Calculated properties

MgCd₂Ge₃P₆ (I4̄2d), light: 520, lifetime: 1, gap: HSE06, bands: semilocal / a photovoltaic cell's simulation (drift-diffusion, with HSE06's gap and AMSET on r2SCAN's bands) / power conversion efficiency under 520 nm laser illumination 55.9 % / Voc (520 nm laser) 1.55 V / J_sc/P_in (520 nm laser) 415 mA/W / fill factor under 520 nm laser illumination 87 %
magnesium zinc telluride (MgZn₃Te₄) (I4̄2m), light: 520, lifetime: 1, gap: HSE06, bands: semilocal / a photovoltaic cell's simulation (drift-diffusion, with HSE06's gap and AMSET on r2SCAN's bands) / power conversion efficiency under 520 nm laser illumination 57.6 % / Voc (520 nm laser) 1.64 V / J_sc/P_in (520 nm laser) 414 mA/W / fill factor under 520 nm laser illumination 85 %